Calculated properties

optB88-vdW gives a neutral vacancy on the Pt sublattice (V_Pt) (10-fold site) in hafnium platinum nickel silicide HfPt2NiSi4 (Pm) (32-atom supercell, referenced to the pure elements) (remark: doubtful: it includes the strain energy of another functional's geometry) a defect formation energy of 0.73 eV.

WC predicts that a neutral vacancy on the Al sublattice (V_Al) in strontium aluminum arsenide SrAl2As2 (R-3m) (35-atom supercell, referenced to the pure elements) (remark: doubtful: it includes the strain energy of another functional's geometry) has a defect formation energy of 2.29 eV.

GGA-PBEsol gives a neutral vacancy on the Al sublattice (V_Al) (site 1 of 4) in Ga4Al4As7Sb (Cm) (32-atom supercell, referenced to the pure elements) (remark: doubtful) a defect formation energy of 3.45 eV.

LDA predicts that a neutral Mg vacancy (12-fold site) in Mg2ZrRh (P4mm) (32-atom cell, from the pure elements) (remark: doubtful: it includes the strain energy of another functional's geometry) has a defect formation energy of 1.60 eV.

rVV10 predicts that a neutral Sc vacancy (next to 3 Se and 3 Te) in ScSbSe2Te (P1) (30-atom cell, from the pure elements) has a defect formation energy of 4.13 eV.

GGA-PBEsol predicts that a neutral O interstitial in BaMg2AgIn (I4mm) (45-atom cell, from the pure elements) has a defect formation energy of -3.49 eV.

PET-OMAD-S (machine-learned potential) predicts that a neutral Au-on-Cd antisite defect (Au_Cd) in cesium gold cadmium oxide Cs2AuCdO (P-1) (30-atom supercell, referenced to the pure elements) has a defect formation energy of 0.36 eV.

r2SCAN+rVV10 gives a neutral vacancy on the Hf sublattice (V_Hf) (10-fold site) in a sheet of hafnium selenide Hf3Se2 (20-site supercell, μ_Hf at the Hf-rich limit) (remark: doubtful: it includes the strain energy of another functional's geometry) a defect formation energy of 3.81 eV.

GGA-PBEsol predicts that the neutral H interstitial (H_i) in Zr-In compound Zr2In (P63/mmc) (36-site supercell, μ_Zr at the Zr-rich limit) has a defect formation energy of -0.46 eV.

PET-OMat-S (machine-learned potential) gives the neutral H interstitial (H_i) in Mg-Zr-Ti compound MgZr2Ti (P4/mmm) (36-atom supercell, referenced to the pure elements) a defect formation energy of -0.68 eV.

r2SCAN+rVV10 gives the neutral N interstitial (N_i) in Sr-Au-In compound Sr2AuIn7 (P4mm) (30-atom supercell, referenced to the pure elements) (remark: doubtful: it includes the strain energy of another functional's geometry) a defect formation energy of 0.55 eV.

HSE predicts that a neutral vacancy on the Ti sublattice (V_Ti) in titanium tantalum niobium carbide TiTa2Nb3C3 (R3) (36-atom supercell, referenced to the pure elements) (remark: doubtful: it includes the strain energy of another functional's geometry) has a defect formation energy of 5.93 eV.

HSE gives a neutral native Ge interstitial (Ge_i) in ordered Sn0.5Ge0.5Se2 (Pc) (36-atom supercell, referenced to the pure elements) a defect formation energy of 1.24 eV.

r²SCAN predicts that the neutral O interstitial (O_i) in Hf-Ti-In compound Hf2Ti4In3 (C2/m) (27-atom supercell, referenced to the pure elements) (remark: doubtful) has a defect formation energy of -4.84 eV.

PET-MAD-S 1.6 (machine-learned potential) gives a neutral native As interstitial (As_i) in Ga6AlAsSb6 (R3m) (42-atom supercell, referenced to the pure elements) a defect formation energy of 2.26 eV.

OFR2 gives a neutral Ni-on-Zn antisite defect (Ni_Zn) in Zr3Ir2NiZn2Ga (Cm) (27-atom supercell, referenced to the pure elements) (remark: doubtful: it includes the strain energy of another functional's geometry) a defect formation energy of 0.63 eV.

HSE gives a neutral Ru vacancy (V_Ru) (site 2 of 2) in Ru (ruthenium) (R-3m) (36-atom supercell, referenced to the pure elements) (remark: doubtful: it includes the strain energy of another functional's geometry) a defect formation energy of 3.13 eV.

LDA gives a neutral vacancy on the S sublattice (V_S) (next to 2 Al and 1 Ga) in a sheet of gallium aluminum sulfide GaAlS3 (20-atom supercell, referenced to the pure elements) (remark: doubtful: it includes the strain energy of another functional's geometry) a defect formation energy of 2.85 eV.

GGA-PBEsol predicts that a neutral vacancy on the S sublattice (V_S) (site 1 of 4) in pseudo-hollandite TlCr5S8 (28-atom supercell, referenced to the pure elements) (remark: not the ground state; doubtful: it relaxed to a cell whose proportions differ from the given one's by over 8%) has a defect formation energy of 3.00 eV.

WC gives a neutral vacancy on the O sublattice (V_O) (4-fold site) in calcium palladium oxide CaPdO3 (Cmcm) (30-atom supercell, referenced to the pure elements) (remark: doubtful: it includes the strain energy of another functional's geometry) a defect formation energy of 2.17 eV.

MACE-MPA-0 (machine-learned potential) gives a neutral native K interstitial (K_i) in potassium lithium lead oxide K2Li2PbO4 (C2/m) (27-atom supercell, referenced to the pure elements) a defect formation energy of 1.23 eV.

PET-OMat-S (machine-learned potential) predicts that a neutral Ag-on-In antisite in AgInBi (F-43m) (24-atom cell, from the pure elements) has a defect formation energy of 0.33 eV.

HSE predicts that a neutral vacancy on the Sn sublattice (V_Sn) in Ta-Fe-Sn compound Ta2Fe3Sn (P63/mmc) (36-atom supercell, referenced to the pure elements) (remark: doubtful: it includes the strain energy of another functional's geometry) has a defect formation energy of 2.58 eV.

r2SCAN+D3(BJ) predicts that a neutral N-on-Ga antisite (site 1 of 3) in Ga3Al3NAs5 (Pm) (24-atom cell, from the pure elements) has a defect formation energy of 4.20 eV.

r²SCAN predicts that a neutral Ge-on-N antisite defect (Ge_N) in Sc2GeN (R-3m) (28-atom supercell, referenced to the pure elements) has a defect formation energy of 5.07 eV.

HSE predicts that a neutral vacancy on the Pd sublattice (V_Pd) (site 1 of 3) in Ba-Sr-Pd compound Ba2SrPd9 (C2/m) (36-atom supercell, referenced to the pure elements) (remark: doubtful: it includes the strain energy of another functional's geometry) has a defect formation energy of 1.31 eV.

r2SCAN+SOC gives a neutral Se interstitial in Y6CSe5 (C2/m) (36-atom cell, from the pure elements) (remark: doubtful: it includes the strain energy of another functional's geometry) a defect formation energy of 1.12 eV.

r²SCAN gives a neutral Ge-on-Te antisite (site 1 of 2) in Y8GaGe3Te4 (R-3m) (32-atom cell, from the pure elements) a defect formation energy of 2.26 eV.

GGA-PBEsol gives the neutral N interstitial (N_i) in Yb-Ga-Al compound YbGa2Al2 (I4/mmm) (25-atom supercell, referenced to the pure elements) a defect formation energy of -0.15 eV.

SevenNet-0 (machine-learned potential) predicts that a neutral Cu-on-In antisite defect (Cu_In) (site 1 of 2) in Au-Cu-In compound Au12CuIn3 (P4/mmm) (32-atom supercell, referenced to the pure elements) has a defect formation energy of 0.55 eV.

LDA predicts that a neutral vacancy on the As sublattice (V_As) (site 4 of 4) in In3Ga3P2As4 (P1) (24-atom supercell, referenced to the pure elements) (remark: doubtful: it includes the strain energy of another functional's geometry) has a defect formation energy of 2.60 eV.

r2SCAN+rVV10 predicts that the neutral F interstitial (F_i) in B1 indium nitride (32-atom supercell, referenced to the pure elements) has a defect formation energy of 1.77 eV.